DFT results

Formula & Space group & System & Functional & Remark & Result & lab value \\
\hline
CsV7O16 & P-4 & - & r²SCAN & - & atomic volume 14 Å^3/atom & - \\
Be2GaGeSiN5 & Cmc21 & - & HSE & - & calculated band-gap energy 4.3 eV & - \\
ordered Ba0.5Sr0.5Te0.5Se0.5 & R3m & - & r²SCAN+rVV10 & - & calculated band-gap energy 2.0 eV & - \\
cubic LaAlO3 & Pm-3m & - & r²SCAN+rVV10 & - & crystal density 6.59 g/cm^3; E_hull (compound itself excluded from the hull) -100 meV/atom; cohesive energy per atom 6.99 eV/atom & LaAlO3 (perovskite, R-3c): density 6.532 g/cm³ (from unit-cell volume) \\
BaLa7SbAs5S2 & Pmma & - & r²SCAN+rVV10 & - & net magnetization 0.0 μ_B/atom & - \\
ThAuIn & F-43m & - & r²SCAN & - & calculated minimum direct energy gap 0.36 eV & - \\
NiIn3 & Cmcm & - & r²SCAN & - & bulk modulus B0 76 GPa & - \\
Mn2FeRh4Sb & I41/amd & (110) surface & RPBE & relaxed again to a c axis 6% longer than its try's & DFT (RPBE) adsorption energy for O* -0.12 eV & - \\
NaLaTa2O7 & Imma & - & r²SCAN & - & crystal density 7.21 g/cm^3; E_hull (compound itself excluded from the hull) 38 meV/atom; cohesive energy per atom 6.91 eV/atom & - \\
PrC12Br2 & C2/m & - & r²SCAN+rVV10 & - & shear modulus of elasticity 64 GPa; modulus of elasticity 156 GPa & - \\
BaNi2P4 & Cccm & - & GGA-PBEsol & - & shear modulus of elasticity 58 GPa; modulus of elasticity 147 GPa & - \\
GdAg8Ga7O8S8 & P1 & - & r²SCAN & the magnetic order is undecided & net magnetization 0.2 μ_B/atom & - \\
NdCo3Si2(10-10) surface & P6/mmm & ISPIN = 1 & r²SCAN & - & surface energy 2.3 J m-2 & - \\
Zn2VO4 & Imma & - & r²SCAN+U & - & E_f(V_O) at the surface 4.60 eV & - \\
K3CuTe2 & R-3c & - & r²SCAN+rVV10 & - & atomic volume 40 Å^3/atom & - \\
BaSi4O9 & C2/m & - & HSE & - & calculated band-gap energy 6.7 eV & - \\
AlSeI & Pnma & - & HSE & - & calculated minimum direct energy gap 2.56 eV & - \\
Rb2AgTaO4 & P4/mmm & - & r²SCAN & - & net magnetization 0.0 μ_B/atom & - \\
Sr3Ge2Sb4 & Pc & - & r²SCANh & - & calculated band-gap energy 1.2 eV & - \\
Ir3Si2 & P-3m1 & - & r²SCAN & - & shear modulus of elasticity 115 GPa; modulus of elasticity 301 GPa & - \\
La3AgSiSe7 & P63 & - & r²SCAN+rVV10, without spin-orbit coupling, at 300 K & - & electron density-of-states effective mass 1.56 mₑ; hole DOS mass 2.22 mₑ & - \\
Sb4Te3(0001) surface & R-3m & - & r²SCAN+D4 & - & surface energy 0.1 J m-2 & - \\
zinc metagermanate (ZnGeO3) & C2/c & - & G0W0@r²SCAN (with r²SCAN's spin-orbit coupling added) & - & calculated min. direct gap (G0W0, incl. SOC) 4.82 eV; calculated difference between the direct and fundamental band gaps (G0W0+SOC) 0.12 eV & - \\
wurtzite-stannite copper zinc germanium sulfide & - & neutral Zn monovacancy (VZn), in the zinc-rich limit & r²SCAN & - & formation energy 2.0 eV & - \\
ZrCoNiGaAl4 & I4mm & (001) surface, slab: large & RPBE & - & DFT (RPBE) adsorption energy for N* -1.41 eV & - \\
half-Heusler ZrCoBi & - & - & r²SCAN & - & atomic volume 20 Å^3/atom & - \\
BaV2O5(SeO3) & Pnma & - & r²SCAN & - & ΔHf -2.3 eV/atom & - \\
K5(CN2)2Br(103) surface & I4/mmm & - & r²SCAN+rVV10 & may be polar & surface energy 0.5 J m-2 & - \\
Ba2TaAs3 & Pnma & elements: metals & r²SCAN+rVV10 & - & minimum site-exchange energy of two unlike atoms 2.98 eV & - \\
SrCdO2 & R-3m & - & HSE & - & net magnetization 0.0 μ_B/atom & - \\
ErAl3Ge3 & R-3 & - & r²SCAN & - & crystal density 5.14 g/cm^3; E_hull (compound itself excluded from the hull) -11 meV/atom; electronic density of states at the Fermi level N(EF) 0.11 per eV per atom & - \\
CrTiN2(10-14) surface & R-3m & - & r²SCAN & - & work function φ 3.2 eV & - \\